Calculated properties

Crystal, Symmetry, System, Theory, Remark, Result
orthorhombic MgMo2O5, Cmcm, -, PBEsol, doubtful: the cell's symmetry or starting geometry may have kept it from a lower structure, DOS near EF (about ±0.4 eV) 0.451 states/eV per atom
orthorhombic Zr3GeN, Cmcm, "O-for-N substitution, 1-in-6 replacement", AM05, -, DOS near EF (about ±0.4 eV) 0.468 states/eV per atom
cubic PdCuZn2, Fm-3m, -, HSE06, -, DOS near EF (about ±0.4 eV) 0.252 states/eV per atom
MgLa3Al2, P-3m1, "Sr substituting for La (next to 4 Al and 4 Mg), 1 in 18", PBEsol, -, DOS near EF (about ±0.4 eV) 0.763 states/eV per atom
tetragonal ordered LaPd2As1.5P0.5, P-4m2, -, rev-vdW-DF2, -, DOS near EF (about ±0.4 eV) 0.353 states/eV per atom
tetragonal Ti4Mo3Al9, P4/mmm, -, rSCAN, -, DOS near EF (about ±0.4 eV) 0.600 states/eV per atom
monoclinic La4Co2Zn2Cd, P2/m, -, MS1, -, DOS near EF (about ±0.4 eV) 0.792 states/eV per atom
tetragonal U2RuC2, I4/mmm, -, LDA, -, DOS near EF (about ±0.4 eV) 1.571 states/eV per atom; maximum atom-resolved spin moment 0.000 μB
orthorhombic V3WMn4, Pmmm, "neutral Mn antisite on the vanadium site (8-fold site), periodic cell with 32 atoms", PBEsol, -, DOS near EF (about ±0.4 eV) 0.740 states/eV per atom; spin polarization around the Fermi energy 12.71 %; net spin magnetisation per cell 3.111 μB; maximum atom-resolved spin moment 2.364 μB
HfPt4In, P21/m, -, HSE06, -, DOS near EF (about ±0.4 eV) 0.244 states/eV per atom
orthorhombic Ir2PbGe, Pmc21, -, r2SCAN, -, DOS near EF (about ±0.4 eV) 0.478 states/eV per atom
Mg3Y2Cu2, Cmmm, -, LDA, -, DOS near EF (about ±0.4 eV) 0.659 states/eV per atom
rhombohedral ordered Ta0.25Nb0.75S2, R3m, -, optPBE-vdW, "doubtful: the cells may differ in a second way, such as a distortion that only some of them made, so their differences needn't come from the stated change", DOS near EF (about ±0.4 eV) 0.677 states/eV per atom; ΔE_mix vs. R3m TaS2 and R3m NbS2 -3.579 meV per atom
hexagonal CaMgAl, P-62m, "In-for-Al substitution (next to 6 Ca and 3 Mg), 1-in-9 replacement", HSE06, -, DOS near EF (about ±0.4 eV) 0.432 states/eV per atom
In4Ga3Te6Se, P-1, "neutral In interstitial, 28-atom cell", OFR2, -, DOS near EF (about ±0.4 eV) 0.415 states/eV per atom
tetragonal Ca3PdAg2, P4/mmm, "neutral Ag vacancy, periodic cell with 24 atoms", PBEsol, -, DOS near EF (about ±0.4 eV) 0.565 states/eV per atom
monoclinic AgSn2Sb3, Cc, -, SG4, -, DOS near EF (about ±0.4 eV) 0.177 states/eV per atom
cubic WFe4Zn, F-43m, "Mn-for-Fe substitution, 1-in-16 replacement", vdW-DF, -, DOS near EF (about ±0.4 eV) 0.862 states/eV per atom; spin polarization around the Fermi energy -2.80 %; net spin magnetisation per cell 24.6 μB; maximum atom-resolved spin moment 1.789 μB
Ag2RhCl6, R-3, "neutral Cl vacancy, 36-atom cell", r2SCAN+rVV10, -, DOS near EF (about ±0.4 eV) 0.665 states/eV per atom
trigonal Ba3Ru2NiO9, P-3m1, -, HSE06, not the ground state, DOS near EF (about ±0.4 eV) 0.000 states/eV per atom; maximum atom-resolved spin moment 1.779 μB
cubic Sc6Al2O, Fm-3m, -, r2SCAN, -, DOS near EF (about ±0.4 eV) 0.952 states/eV per atom
cubic PdIn, Pm-3m, "Rh-for-In substitution, 6.25% Rh-doped", r2SCAN, -, DOS near EF (about ±0.4 eV) 0.335 states/eV per atom
Sc4As3Te, P63/mmc, "Bi substituting for As (site 1 of 2), 16.7% Bi", r2SCAN, -, DOS near EF (about ±0.4 eV) 0.368 states/eV per atom
monoclinic MoV3Se8, Pm, "neutral interstitial B, periodic cell with 24 atoms", r2SCAN+rVV10, doubtful, DOS near EF (about ±0.4 eV) 0.346 states/eV per atom; spin polarization around the Fermi energy -12.35 %; net spin magnetisation per cell 2.497 μB; maximum atom-resolved spin moment 1.276 μB